O vacancy with added H near the interface of orthorhombic Hf0.5Zr0.5O2(100) on amorphous SiO2, 5.9 Å into the orthorhombic Hf0.5Zr0.5O2 from interface 1 by TASK (remark: one site in one model; a metastable level in HSE06; the same calculation in HSE06 missed its lab check) -> transition level above valence band of orthorhombic Hf0.5Zr0.5O2 (+1/0) 4.55 eV, transition level above valence band of orthorhombic Hf0.5Zr0.5O2 (0/-1) 4.41 eV
O vacancy with added N near the interface of orthorhombic Hf0.5Zr0.5O2(100) on amorphous Al2O3, 0.0 Å into the amorphous Al2O3 from interface 1 by DFT (r2SCAN) (remark: one site in one model; the glass itself may hold the carrier; includes a wider rearrangement of the stack; the same calculation in HSE06 missed its lab check) -> transition level above valence band of orthorhombic Hf0.5Zr0.5O2 (+4/+2) 0.72 eV